First-principles data

amorphous InGaZnO4 (cooled at 270 K/ps), O atom (neighbours Ga at 1.92 Å (which has 5 O), Zn at 1.98 Å (5 O), In at 2.08 Å (6 O)), defect-free, quenched sample 8, 1 eV broadening, energy scale calibrated to ZnO's measured peak by LAK with a full core hole on r2SCAN geometries (remark: not checked against measurements; a learned potential made the glass) → oxygen K-edge photoabsorption cross section at peak 1 of 4 0.82 Mb, O K-edge absorption cross section at the 2nd of 4 peaks 0.83 Mb, O K-edge XANES intensity at the top of peak 3 of 4 (as a cross section) 0.77 Mb, peak absorption cross section σ<sub>peak</sub> at the oxygen K edge (4th peak out of 4) 0.60 Mb
amorphous In-Ga oxide (In:Ga = 1:2), O atom (of a hydroxyl; neighbours Ga at 1.90 Å (which has 4 O), Ga at 1.95 Å (5 O); H at 1.002 Å; 1.0 Å from the defect) at interstitial H (charge +1; as a hydroxyl; nearest metals Ga at 2.2 Å, Ga at 2.4 Å, Ga at 2.5 Å, In at 2.9 Å and Ga at 3.3 Å), 1 eV broadening, energy scale calibrated to ZnO's measured peak by r2SCAN with half a core hole (remark: not checked against measurements; a learned potential made the glass) → oxygen K-edge photoabsorption cross section at peak 1 of 2 0.91 Mb, O K-edge absorption cross section at the 2nd of 2 peaks 1.38 Mb
amorphous oxide of Ga and Zn in the atomic ratio 2:1, O atom (neighbours Ga at 1.83 Å (which has 3 O), Ga at 1.98 Å (5 O), Ga at 2.07 Å (5 O); 2.87 Å from the defect) at an O vacancy (charge 0; the missing O was bonded to 2 Ga and 1 Zn; nearest metals Ga at 1.5 Å, Ga at 1.6 Å, Zn at 1.6 Å, Zn at 3.7 Å and Ga at 3.8 Å), spectrum broadened by 1 eV, photon energies calibrated using the experimental ZnO peak by r2SCAN with a full core hole (remark: not checked against measurements; a learned potential made the glass) → oxygen K-edge photoabsorption cross section at peak 1 of 2 0.82 Mb, O K-edge absorption cross section at the 2nd of 2 peaks 1.11 Mb
amorphous oxide of Ga and Zn in the atomic ratio 1:2, O atom (neighbours Ga at 1.78 Å (which has 4 O), Ga at 1.80 Å (4 O), Zn at 2.44 Å (5 O)), lower-energy rearrangement of defect-free quenched sample 7, with a broadening of 1 eV, photon energies calibrated to the peak measured for ZnO by r2SCAN with a full core hole (remark: not checked against measurements; a learned potential made the glass) → oxygen K-edge photoabsorption cross section at peak 1 of 3 0.86 Mb, O K-edge absorption cross section at the 2nd of 3 peaks 0.86 Mb, O K-edge XANES intensity at the top of peak 3 of 3 (as a cross section) 0.60 Mb
amorphous Ga-Zn oxide (Ga:Zn = 1:5), O atom (neighbours Zn at 1.91 Å (which has 4 O), Zn at 1.92 Å (4 O), Zn at 1.99 Å (5 O), Zn at 2.05 Å (4 O)), defect-free, quenched sample 6, 1 eV broadening, energy scale calibrated to ZnO's measured peak by r2SCAN with half a core hole (remark: not checked against measurements; a learned potential made the glass) → oxygen K-edge photoabsorption cross section at peak 1 of 3 0.99 Mb, O K-edge absorption cross section at the 2nd of 3 peaks 0.80 Mb, O K-edge XANES intensity at the top of peak 3 of 3 (as a cross section) 0.58 Mb
amorphous oxide of In and Ga in the atomic ratio 1:5, O atom (neighbours Ga at 1.84 Å (which has 4 O), Ga at 1.90 Å (5 O), In at 2.13 Å (5 O)), quenched sample no. 5, free of defects, convolved with a 1 eV broadening function, energies calibrated on the observed peak of ZnO by LAK with a full core hole on r2SCAN geometries (remark: not checked against measurements; a learned potential made the glass) → oxygen K-edge photoabsorption cross section at peak 1 of 2 1.13 Mb, O K-edge absorption cross section at the 2nd of 2 peaks 1.07 Mb
amorphous oxide of In and Ga in the atomic ratio 2:1, O atom (neighbours Ga at 1.89 Å (which has 4 O), Ga at 1.89 Å (4 O), In at 2.27 Å (5 O), In at 2.47 Å (6 O)), quenched sample no. 1, free of defects, convolved with a 1 eV broadening function, energies calibrated on the observed peak of ZnO by LAK with a full core hole on r2SCAN geometries (remark: not checked against measurements; a learned potential made the glass) → oxygen K-edge photoabsorption cross section at peak 1 of 4 1.33 Mb, O K-edge absorption cross section at the 2nd of 4 peaks 1.16 Mb, O K-edge XANES intensity at the top of peak 3 of 4 (as a cross section) 0.67 Mb, peak absorption cross section σ<sub>peak</sub> at the oxygen K edge (4th peak out of 4) 0.30 Mb
amorphous oxide of In and Zn in the atomic ratio 2:1, O atom (neighbours Zn at 1.93 Å (which has 4 O), Zn at 2.12 Å (4 O), In at 2.12 Å (5 O), In at 2.24 Å (6 O)), quenched sample no. 6, free of defects, convolved with a 1 eV broadening function, energies calibrated on the observed peak of ZnO by r2SCAN with a full core hole (remark: not checked against measurements; a learned potential made the glass) → oxygen K-edge photoabsorption cross section at peak 1 of 2 1.15 Mb, O K-edge absorption cross section at the 2nd of 2 peaks 0.82 Mb
amorphous oxide of In and Zn in the atomic ratio 5:1, O atom (neighbours Zn at 2.07 Å (which has 4 O), In at 2.16 Å (5 O), In at 2.19 Å (6 O), In at 2.33 Å (6 O)), quenched sample no. 3, free of defects, convolved with a 1 eV broadening function, energies calibrated on the observed peak of ZnO by r2SCAN with a full core hole (remark: not checked against measurements; a learned potential made the glass) → oxygen K-edge photoabsorption cross section at peak 1 of 3 0.98 Mb, O K-edge absorption cross section at the 2nd of 3 peaks 1.02 Mb, O K-edge XANES intensity at the top of peak 3 of 3 (as a cross section) 0.77 Mb
amorphous oxide of In and Zn in the atomic ratio 1:5, O atom (neighbours Zn at 1.96 Å (which has 4 O), Zn at 1.99 Å (4 O), Zn at 2.00 Å (4 O), In at 2.12 Å (5 O)), quenched sample no. 5, free of defects, convolved with a 1 eV broadening function, energies calibrated on the observed peak of ZnO by r2SCAN with a full core hole (remark: not checked against measurements; a learned potential made the glass) → oxygen K-edge photoabsorption cross section at peak 1 of 2 0.82 Mb, O K-edge absorption cross section at the 2nd of 2 peaks 0.79 Mb